First-principles data

* MnSb2F12 (P-1, triclinic): r2SCAN+U+rVV10 second-order elastic constant C11 40.0 GPa, second-order elastic constant C12 13.1 GPa, second-order elastic constant C13 14.4 GPa, second-order elastic constant C22 54.7 GPa, second-order elastic constant C23 20.6 GPa, second-order elastic constant C33 41.6 GPa
* Mg7Ag (Fm-3m, cubic): DFT (r2SCAN) second-order elastic constant C11 44.5 GPa, second-order elastic constant C12 43.1 GPa, second-order elastic constant C44 29.3 GPa
* TiTaC2 (R-3m, rhombohedral): DFT (r2SCAN) second-order elastic constant C11 595 GPa, second-order elastic constant C12 145 GPa, second-order elastic constant C13 159 GPa, second-order elastic constant C33 564 GPa, second-order elastic constant C44 232 GPa, second-order elastic constant C14 20.1 GPa
* Na3Ga(PO4)2 (P-1, triclinic): DFT (r2SCAN) second-order elastic constant C44 26.2 GPa, second-order elastic constant C55 38.5 GPa, second-order elastic constant C66 24.5 GPa, second-order elastic constant C14 1.9 GPa, second-order elastic constant C15 9.9 GPa, second-order elastic constant C16 -7.6 GPa